Computed values

Crystal, Symmetry, System, Functional, Result
LaPd₂Sn₂ (010) surface, "C2/m, no. 12", 10.2-Å-thick slab, PET-OMat-S (machine-learned potential), surface energy per unit area 1.03 J m⁻²
Y₂ZnSn, "P1̄, no. 2", -, LDA, D(E) averaged from about 0.4 eV below to about 0.4 eV above EF 0.942 states/eV per atom
Ti2MnIn, P4/mmm, "(110) surface, 8.5 Å film", PBEsol, D(E) averaged from about 0.2 eV below to about 0.2 eV above EF 0.833 states/eV per atom
Li₄Sc₃InTe₈, "C2/m, no. 12", -, HSE06, average distance from Sc to its 6 nearest neighbors 2.929 Å; average distance from In to its 6 nearest neighbors 2.983 Å